Simulation summary

[DFT-PBEsol] ordered Mg0.2Zn0.8S0.8Se0.2 (#160), (0001)-plane biaxial strain: +3%, cell clamped out of plane: E_strained − E_unstrained = 17.90 meV atom⁻¹, avg. in-plane stress (+ = tension) = 4.374 GPa
[PET-OMat-S (machine-learned potential)] Ta2W2MoN5 (P3m1), +1.6% uniaxial strain along [0001]: E_strained − E_unstrained = 3.651 meV atom⁻¹, uniaxial stress (tension positive) = 6.597 GPa
[DFT (r2SCAN)] HgPb2S5Sn2 (#8), biaxially strained by -0.75% in the (010) plane: E_strained − E_unstrained = 0.870 meV atom⁻¹, avg. in-plane stress (+ = tension) = -0.728 GPa
[Tersoff (force field)] ordered Si0.25Ge0.75 (#160), biaxially strained by -1.5% in the (0001) plane: E_strained − E_unstrained = 6.109 meV atom⁻¹, avg. in-plane stress (+ = tension) = -3.037 GPa
[DFT-PBEsol] CdMg3S2Te2 (Pm), -0.75% biaxial strain in the (001) plane: E_strained − E_unstrained = 0.765 meV atom⁻¹, avg. in-plane stress (+ = tension) = -0.588 GPa
[PET-OMat-S (machine-learned potential)] BeGeN2 (#122), (001)-plane biaxial strain: +2.4%, cell clamped out of plane: E_strained − E_unstrained = 14.10 meV atom⁻¹, avg. in-plane stress (+ = tension) = 9.520 GPa
[DFT (r2SCAN)] CN4Sn2 (#41), -1.2% [001] uniaxial strain: E_strained − E_unstrained = 0.715 meV atom⁻¹, uniaxial stress (tension positive) = -0.999 GPa
[DFT (r2SCAN)] Mg5S3Se2 (Cm), -1.2% biaxial strain in the (001) plane: E_strained − E_unstrained = 1.507 meV atom⁻¹, avg. in-plane stress (+ = tension) = -0.842 GPa
[DFT (r2SCAN)] Sc3GaN4 (Pmmm), +1.6% biaxial strain in the (010) plane: E_strained − E_unstrained = 6.866 meV atom⁻¹, avg. in-plane stress (+ = tension) = 6.226 GPa
[DFT (LDA)] AlInN3Sc (#156), -2.25% [1-100] uniaxial strain: E_strained − E_unstrained = 6.371 meV atom⁻¹, uniaxial stress (tension positive) = -8.742 GPa
[DFT (r2SCAN)] double perovskite Ba2O6SbSc, biaxially strained by +2.25% in the (001) plane: E_strained − E_unstrained = 12.72 meV atom⁻¹, avg. in-plane stress (+ = tension) = 6.211 GPa
[optB88-vdW] AgH6Rb2Rh (#164), biaxially strained by -1.5% in the (0001) plane: E_strained − E_unstrained = 1.135 meV atom⁻¹, avg. in-plane stress (+ = tension) = -0.773 GPa